Simulation summary

crystal & space group & system & method & remark & result & experiment \\
\hline
willemite-II Si₃N₄ & #220 & Bi incorporated on the Si sublattice, site fraction 1/12 & MACE-MPA-0 (machine-learned potential) & - & energy of substitution 6.06 eV & - \\
TiSnS3Se & P3m1 & Bi substituting for Se, 1 in 4 & r2SCAN+D3(BJ) & - & energy of substitution 1.97 eV & - \\
hexagonal close-packed Zn (0001) & - & 10.2 Å thick film & PBE+D4 & doubtful & electronic DOS in a window of about ±0.4 eV centered on the Fermi energy 0.200 states/eV per atom & - \\
CuPt-ordered In₀.₅Al₀.₅P (112̄0) & #160 & 6.0 Å thick film & PBE0@PBE & - & IP 6.24 eV & - \\
TiNb₂Al₉ & #12 & - & r2SCAN & - & ΔH_f -0.47 eV atom⁻¹ & - \\
ordered Ta₀.₅Nb₀.₅Mo₀.₅W₀.₅As₄ & #8 & - & PET-OMAD-S (machine-learned potential) & - & B_0 139 GPa & - \\
MoReSe₄ & #51 & nanosheet, 2 monolayers & LDA & - & computed band gap 0.00 eV & - \\
Al₃PAs₂ & #44 & neutral native Al interstitial, supercell of 30 atoms & PBE & - & maximum host-atom displacement 0.242 angstrom & - \\
ZrTe₂ & #164 & nanosheet, 2 monolayers & PBE+D3(BJ) & - & energy of cleavage 0.59 J m-2 & - \\
PbSnI₆ & #146 & nanosheet, 2 monolayers & MACE-MPA-0+D3(BJ) (machine-learned potential) & - & energy of cleavage 0.20 J m-2 & - \\
ordered Ba₀.₅Sr₀.₅Te & #123 & - & PBEsol & - & volume per atom 39.2 Å^3/atom & - \\
Al₅BO & #5 & - & MACE-MPA-0 (machine-learned potential) & - & polycrystalline transverse sound velocity 3.541 km/s; Debye temperature derived from elastic moduli 453.4 K & - \\
InGaAlP₃ & #8 & neutral missing P atom (next to 1 Al, 1 Ga and 2 In), supercell of 36 atoms & PBE & - & average outward breathing displacement of the defect's nearest neighbours -0.166 angstrom; maximum host-atom displacement 0.442 angstrom & - \\
zinc-blende HgTe (110) & - & 9.4 Å thick film & SCAN & - & IP 5.06 eV & HgTe (F-43m): ionisation energy = 5.5 eV (photoelectric threshold) \\
PdAu & #166 & Pt incorporated on the Au sublattice, 12.5% Pt doping, in-plane biaxial strain of +1%, (0001) orientation (pseudocubic {111}) & PBEsol & doubtful & electronic DOS in a window of about ±0.4 eV centered on the Fermi energy 0.825 states/eV per atom & - \\
YScAlN3 & P3m1 & - & PET-MAD-S 1.6 (machine-learned potential) & - & volume per atom 11.4 Å^3/atom & - \\